| compound | system | method | remark | QCC C_Q for In-115 [MHz] |
|---|---|---|---|---|
| a-InGaZnO<sub>4</sub> at a low density of 4.75 g/cm³ | In atom (bonded to 5 O at 2.07 to 2.22 Å), quenched sample no. 4, free of defects | r2SCAN with semicore states | such values missed their lab check, which had only other elements; a learned potential made the glass | 239 |